Calculated properties

Al2Ca2O5 (Ima2) by HSE03 → theoretical width of the largest electronic gap close to EF 5.092 eV, theoretical ε(lowest unoccupied) − ε(highest occupied) 5.092 eV
Cd3S2Se (R3) by LDA → theoretical width of the largest electronic gap close to EF 0.954 eV, theoretical ε(lowest unoccupied) − ε(highest occupied) 0.954 eV
K2MnCl4Br2 (I4/mmm) by GW (G₀W₀@r2SCAN) → theoretical width of the largest electronic gap close to EF 2.693 eV, theoretical ε(lowest unoccupied) − ε(highest occupied) 2.693 eV
Sn2Pb3S3Te2 (Cm), As-for-S substitution (next to 5 Pb and 1 Sn), 1 in 9 by r2SCAN → theoretical width of the largest electronic gap close to EF 0.520 eV, theoretical ε(lowest unoccupied) − ε(highest occupied) 0.000 eV
AlGa5N6 (Pm), neutral O interstitial defect, 24-atom cell by N12-SX → theoretical width of the largest electronic gap close to EF 3.610 eV, theoretical ε(lowest unoccupied) − ε(highest occupied) 3.610 eV
Zn5CdSeTe5 (P3m1) by HSE06 → theoretical width of the largest electronic gap close to EF 1.886 eV, theoretical ε(lowest unoccupied) − ε(highest occupied) 1.886 eV
Ga2TeS (Cm) by HSE06+D3(BJ) → theoretical width of the largest electronic gap close to EF 2.004 eV, theoretical ε(lowest unoccupied) − ε(highest occupied) 2.004 eV
HgCd5S3Se3 (P3m1) by HSE06@PBE → theoretical width of the largest electronic gap close to EF 1.188 eV, theoretical ε(lowest unoccupied) − ε(highest occupied) 1.188 eV
GaCoTaLi (F-43m) by HSE12 → theoretical width of the largest electronic gap close to EF 1.794 eV, theoretical ε(lowest unoccupied) − ε(highest occupied) 1.794 eV
ilmenite SnCdO3, Ta-for-Cd substitution, 1 in 8 by HSE06 → theoretical width of the largest electronic gap close to EF 1.486 eV, theoretical ε(lowest unoccupied) − ε(highest occupied) 0.000 eV; vs measured: undoped SnCdO3 (ilmenite, R-3): band gap = 3.07 eV
TaLa2N3O (Immm) by DD-r2SCANH → theoretical width of the largest electronic gap close to EF 1.336 eV, theoretical ε(lowest unoccupied) − ε(highest occupied) 1.336 eV
Bi2Ge3O9 (P63/m), Fe-for-Ge substitution, 1 in 6 by r2SCAN+rVV10 → theoretical width of the largest electronic gap close to EF 1.141 eV, theoretical ε(lowest unoccupied) − ε(highest occupied) 0.738 eV